{"formula": "reaction RhCp(CO)2(g) + 5/2 N2O(g) → Rh(s) + 3/4 CpH(g) + CO2(g) + 9/4 CO(g) + 5/2 N2(g) + 1/4 H2O(g)", "xc": "optB88-vdW//rev-vdW-DF2", "remark": "this method missed its lab check, putting depositions too far uphill", "electronic reaction energy [eV]": -4.57, "reaction free energy with each gas at 1 bar (200 °C) [eV]": -7.06, "reaction free energy with each gas at 1 bar (300 °C) [eV]": -7.53, "reaction free energy with each gas at 1 bar (400 °C) [eV]": -8.00}
{"formula": "the reaction Ru(CH2CHCHCH2)(CO)3(g) + 1/3 (CH3)3CNH2(g) → Ru(s) + CH2CHCHCH2(g) + 5/6 CH3CCH(g) + 3/2 CO2(g) + 1/3 HCN(g)", "xc": "rev-vdW-DF2", "remark": "this method missed its lab check, putting depositions too far uphill", "electronic reaction energy [eV]": 1.72, "reaction free energy with each gas at 1 bar (200 °C) [eV]": -0.03, "reaction free energy with each gas at 1 bar (300 °C) [eV]": -0.37, "reaction free energy with each gas at 1 bar (400 °C) [eV]": -0.70}